DFT results

We ran r²SCAN on RuPdGaAl (space group #47) (remark: metallic, and in good metals electrons carry most of the heat) and found that its electronic thermal conductivity by Wiedemann Franz at 300 K is 100 W/(m K), its bulk over shear modulus is 2.16, its longitudinal sound speed is 5.93 km/s, its transverse sound speed is 3.17 km/s, its mean sound speed is 3.54 km/s, its Debye temperature is 441 K and its minimum lattice thermal conductivity is 1.2 W/(m K). When LuAu4 (space group I4/m) is calculated with r²SCAN (remark: metallic, and in good metals electrons carry most of the heat), the electronic thermal conductivity by Wiedemann Franz at 300 K is 67 W/(m K), the bulk over shear modulus is 3.67, the longitudinal sound speed is 3.27 km/s, the transverse sound speed is 1.46 km/s, the mean sound speed is 1.65 km/s, the Debye temperature is 185 K and the minimum lattice thermal conductivity is 0.49 W/(m K). When LaPd4Te2 (space group #136) is calculated with r²SCAN (remark: metallic, and in good metals electrons carry most of the heat), the electronic thermal conductivity by Wiedemann Franz at 300 K is 7.7 W/(m K), the bulk over shear modulus is 3.67, the longitudinal sound speed is 4.02 km/s, the transverse sound speed is 1.79 km/s, the mean sound speed is 2.02 km/s, the Debye temperature is 221 K and the minimum lattice thermal conductivity is 0.57 W/(m K). When Ru3GaGe2 (space group #123) is calculated with r²SCAN (remark: metallic, and in good metals electrons carry most of the heat), the electronic thermal conductivity by Wiedemann Franz at 300 K is 100 W/(m K), the bulk over shear modulus is 2.90, the longitudinal sound speed is 5.65 km/s, the transverse sound speed is 2.74 km/s, the mean sound speed is 3.08 km/s, the Debye temperature is 385 K and the minimum lattice thermal conductivity is 1.1 W/(m K). We ran r²SCAN on Cu3Sn (space group #194) (remark: metallic, and in good metals electrons carry most of the heat) and found that its electronic thermal conductivity by Wiedemann Franz at 300 K is 100 W/(m K), its bulk over shear modulus is 2.80, its longitudinal sound speed is 4.47 km/s, its transverse sound speed is 2.20 km/s, its mean sound speed is 2.47 km/s, its Debye temperature is 305 K and its minimum lattice thermal conductivity is 0.85 W/(m K). We ran r²SCAN on LaIr2Al2 (space group #139) (remark: metallic, and in good metals electrons carry most of the heat) and found that its electronic thermal conductivity by Wiedemann Franz at 300 K is 35 W/(m K), its bulk over shear modulus is 1.99, its longitudinal sound speed is 4.46 km/s, its transverse sound speed is 2.45 km/s, its mean sound speed is 2.73 km/s, its Debye temperature is 304 K and its minimum lattice thermal conductivity is 0.73 W/(m K). We ran r²SCAN on RhPdZnAl (space group #99) (remark: metallic, and in good metals electrons carry most of the heat) and found that its electronic thermal conductivity by Wiedemann Franz at 300 K is 110 W/(m K), its bulk over shear modulus is 2.51, its longitudinal sound speed is 5.54 km/s, its transverse sound speed is 2.82 km/s, its mean sound speed is 3.17 km/s, its Debye temperature is 395 K and its minimum lattice thermal conductivity is 1.1 W/(m K). We ran r²SCAN on Zr3N2S (space group #194) (remark: metallic, and in good metals electrons carry most of the heat) and found that its electronic thermal conductivity by Wiedemann Franz at 300 K is 15 W/(m K), its bulk over shear modulus is 1.63, its longitudinal sound speed is 7.58 km/s, its transverse sound speed is 4.41 km/s, its mean sound speed is 4.89 km/s, its Debye temperature is 606 K and its minimum lattice thermal conductivity is 1.6 W/(m K). When Hf6GaBi2 (space group P-62m) is calculated with r²SCAN (remark: metallic, and in good metals electrons carry most of the heat), the electronic thermal conductivity by Wiedemann Franz at 300 K is 13 W/(m K), the bulk over shear modulus is 2.05, the longitudinal sound speed is 3.80 km/s, the transverse sound speed is 2.07 km/s, the mean sound speed is 2.31 km/s, the Debye temperature is 245 K and the minimum lattice thermal conductivity is 0.56 W/(m K). When Y3Rh2Au3 (space group P-62m) is calculated with r²SCAN (remark: metallic, and in good metals electrons carry most of the heat), the electronic thermal conductivity by Wiedemann Franz at 300 K is 25 W/(m K), the bulk over shear modulus is 2.95, the longitudinal sound speed is 3.86 km/s, the transverse sound speed is 1.87 km/s, the mean sound speed is 2.10 km/s, the Debye temperature is 228 K and the minimum lattice thermal conductivity is 0.56 W/(m K). We ran r²SCAN on DyNiIn2 (space group #63) (remark: metallic, and in good metals electrons carry most of the heat) and found that its electronic thermal conductivity by Wiedemann Franz at 300 K is 31 W/(m K), its bulk over shear modulus is 1.97, its longitudinal sound speed is 4.08 km/s, its transverse sound speed is 2.24 km/s, its mean sound speed is 2.50 km/s, its Debye temperature is 272 K and its minimum lattice thermal conductivity is 0.64 W/(m K). We ran r²SCAN on Au5In (space group R32) (remark: metallic, and in good metals electrons carry most of the heat) and found that its electronic thermal conductivity by Wiedemann Franz at 300 K is 75 W/(m K), its bulk over shear modulus is 7.51, its longitudinal sound speed is 3.10 km/s, its transverse sound speed is 1.04 km/s, its mean sound speed is 1.19 km/s, its Debye temperature is 135 K and its minimum lattice thermal conductivity is 0.42 W/(m K).